Computed values

| Compound | lab value | Theory | C44 [GPa] | C66 [GPa] |
|---|---|---|---|---|
| alpha-Fe2O3 | C44 85 GPa (hematite, single crystal, 298 K, sample quality questionable), C66 93.5 GPa (hematite, single crystal) | r²SCAN | 83.1 | 93.9 |